First-principles data

formula; symmetry; case; functional; HSE06 refractive index at 193 nm; Δn at 193 nm (HSE06 bands)
rock-salt zinc sulfide; Fm-3m; wavelength: 193; HSE06; 2.02; 0.000